{"compound": "self-trapped holes (a peroxide at charge +2) in amorphous In-Zn oxide (In:Zn = 1:3)", "system": "on atoms within a few Å of an O site at the top of the valence band, originally bonded to Zn at 1.91 Å, Zn at 1.93 Å, Zn at 1.97 Å, Zn at 2.18 Å", "method": "HSE", "remark": "a learned potential made the glass; not checked against measurements, and a related check on crystals missed; one site in one model", "transition level below conduction band (+2/0) [eV]": 1.14, "transition level above valence band (+2/0) [eV]": 0.94}
{"compound": "an isolated pair of neutral Se and Ru atoms", "system": "lowest electronic state found, head-on collision, by centre-of-mass energy", "method": "scalar-relativistic Hartree-Fock", "remark": "not checked against measurements", "distance of closest approach (at 1 eV) [Å]": 1.911, "distance of closest approach (at 3 eV) [Å]": 1.812, "distance of closest approach (at 10 eV) [Å]": 1.615, "distance of closest approach (at 30 eV) [Å]": 1.389, "distance of closest approach (at 100 eV) [Å]": 1.124, "distance of closest approach (at 300 eV) [Å]": 0.882}
{"compound": "gaseous MnOCl2", "system": "name: dichlorooxomanganese", "method": "ωB97X-D3(BJ)", "harmonic wavenumber (mode 1 of 6 in ascending order) [cm-1]": 114, "harmonic wavenumber (mode 2 of 6 in ascending order) [cm-1]": 119, "harmonic wavenumber (mode 3 of 6 in ascending order) [cm-1]": 224, "harmonic wavenumber (mode 4 of 6 in ascending order) [cm-1]": 405, "harmonic wavenumber (mode 5 of 6 in ascending order) [cm-1]": 517, "harmonic wavenumber (mode 6 of 6 in ascending order) [cm-1]": 976}
{"compound": "zinc-blende BP", "system": "interstitial Co (Co_{i}), Δμ_i = 0 for all elements, relative to the elemental phases", "method": "HSE", "remark": "a lower state may be missing; a hybrid suits this metal reservoir poorly; not checked against measurements", "formation energy with Fermi level in mid gap [eV]": 2.98, "most stable charge with Fermi level in mid gap [e]": 1, "formation energy with Fermi level at valence band top (charge +1) [eV]": 2.00, "formation energy with Fermi level at valence band top (charge 0) [eV]": 3.17, "formation energy with Fermi level at valence band top (charge -1) [eV]": 5.03}